First-principles data

Al-precovered Ru(0001) (13.8 Al per nm²) with adsorbed RuCl₄, A = 1.02 nm² by rev-vdW-DF2 => net Bader charge on the adsorbate -3.06 e, work function change on adsorption 0.19 eV, highest harmonic wavenumber of the adsorbate 277 cm-1
Ir(acac)(CO)₂ on Ir(211) pre-covered with 2.2 Si atoms per nm², 1.82 nm² cell, acac: acetylacetonate by rev-vdW-DF2 => net Bader charge on the adsorbate -1.05 e, work function change on adsorption -0.44 eV, highest harmonic wavenumber of the adsorbate 3045 cm-1
SiH₃SiHSiH₃ adsorbed on the Si-terminated TaSi₂(101̄2) surface precovered with 11.8 Si atoms/nm², A = 1.53 nm² by rev-vdW-DF2 => net Bader charge on the adsorbate 0.13 e, work function change on adsorption -0.28 eV, highest harmonic wavenumber of the adsorbate 2158 cm-1
SiH₂I on Si-terminated tetragonal MoSi₂(112) with 8.1 preadsorbed Cl atoms per nm², A = 1.24 nm² by rev-vdW-DF2 (remark: the surface itself rearranges; the layer rearranges into a lower form than its reference; the layer has a lower arrangement that the search missed; may include a further rebuilding of the surface) => net Bader charge on the adsorbate 0.13 e, work function change on adsorption -0.07 eV, highest harmonic wavenumber of the adsorbate 2227 cm-1
Al(C₂H₅)₃/RhAl(110) adsorption system (Al/Rh-terminated, 3.0 PF₃/nm² preadsorbed), A = 1.01 nm² by rev-vdW-DF2 (remark: a bond is so stretched that an adsorbate may be little more than its pieces; the layer rearranges into a higher form than its reference, and a lower one may exist; an adsorbed state may be short-lived; it may split as it lands) => net Bader charge on the adsorbate 0.49 e, work function change on adsorption -0.38 eV, highest harmonic wavenumber of the adsorbate 3045 cm-1
Rh(EtCp)(chd) adsorbed on Rh(111) precovered with 7.6 O per nm², 1.57 nm² cell, chd: 1,3-cyclohexadiene by rev-vdW-DF2 (remark: the layer rearranges into a lower form than its reference; includes a transfer of charge that depends on the cell, and is probably overstated; the layer has a lower arrangement that the search missed; the search may have missed a lower arrangement of the layer) => net Bader charge on the adsorbate 0.59 e, work function change on adsorption -1.72 eV, highest harmonic wavenumber of the adsorbate 3154 cm-1
Cu(P(CH3)3) adsorbed on Al/Cu-terminated θ-CuAl2(101) by rev-vdW-DF2 => net Bader charge on the adsorbate -0.60 e, work function change on adsorption (one adsorbate per 1.41 nm²) -0.92 eV, highest harmonic wavenumber of the adsorbate 3028 cm-1
Al(CH3CH(CH2)CH3)3 adsorbed on Al/Sc-terminated Al3Sc(111) precovered with 10.3 Sc per nm², A = 2.03 nm² by rev-vdW-DF2 (remark: the surface itself rearranges) => net Bader charge on the adsorbate -1.94 e, work function change on adsorption -0.59 eV, highest harmonic wavenumber of the adsorbate 3015 cm-1
Cl-precovered Mo(110) (8.9 Cl per nm²) with adsorbed CH₃O, A = 1.12 nm² by rev-vdW-DF2 (remark: the layer rearranges into a higher form than its reference, and a lower one may exist) => net Bader charge on the adsorbate -0.55 e, work function change on adsorption -0.40 eV, highest harmonic wavenumber of the adsorbate 3046 cm-1
SiH3Cl adsorbed on Si-terminated C54-TiSi2(111) precovered with 10.3 CH3 per nm², 1.36 nm² cell by rev-vdW-DF2 (remark: the surface itself rearranges; the layer rearranges into a lower form than its reference; the layer has a lower arrangement that the search missed; may include a further rebuilding of the surface) => net Bader charge on the adsorbate 0.00 e, work function change on adsorption -0.10 eV, highest harmonic wavenumber of the adsorbate 2199 cm-1
SiH₃CH₃ coadsorbed with a pre-existing acetylacetonate adlayer (1.9 acac per nm²) on a Ni/Si-terminated NiSi(111) slab, 1.54 nm² cell, acac: acetylacetonate by rev-vdW-DF2 => net Bader charge on the adsorbate -0.01 e, work function change on adsorption -0.04 eV, highest harmonic wavenumber of the adsorbate 3025 cm-1
surface-bound CH₃N(CH)CH₂ on aluminum-terminated NiAl(100) by rev-vdW-DF2 => net Bader charge on the adsorbate -2.18 e, work function change on adsorption (one adsorbate per 1.0 nm²) -0.45 eV, highest harmonic wavenumber of the adsorbate 3012 cm-1
NiHCl adsorbed on Al-terminated Ni2Al3(10-11) by rev-vdW-DF2 => net Bader charge on the adsorbate -2.62 e, work function change on adsorption (one adsorbate per 1.21 nm²) 0.45 eV, highest harmonic wavenumber of the adsorbate 1390 cm-1
atomic molybdenum adsorbed on the Si-terminated (110) surface of Mo₃Si with 5.9 preadsorbed fluorine atoms per nm², A = 1.35 nm² by rev-vdW-DF2 => net Bader charge on the adsorbate 0.74 e, work function change on adsorption -0.67 eV, highest harmonic wavenumber of the adsorbate 229 cm-1
SiCl₄ on the Si-terminated PtSi(011) surface (axes b < a < c) with a precoverage of 5.1 F per nm², A = 1.58 nm² by rev-vdW-DF2 => net Bader charge on the adsorbate 0.02 e, work function change on adsorption -0.15 eV, highest harmonic wavenumber of the adsorbate 596 cm-1
OH on the fluorinated α-Al₂O₃ (11̄02) face with 8.2 on-top F and 8.2 bridging F per square nanometre, molecularly adsorbed at 0.82 per nm² by r2SCAN+rVV10 (remark: the gap nearly closes, so it's sensitive to the cell and method; the surface is metastable, as it has a lower form; a bond of the surface opens) => net Bader charge on the adsorbate -0.82 e, vacuum level shift on adsorption -1.99 eV, magnitude of the adsorbate's Hirshfeld spin moment 0.00 μB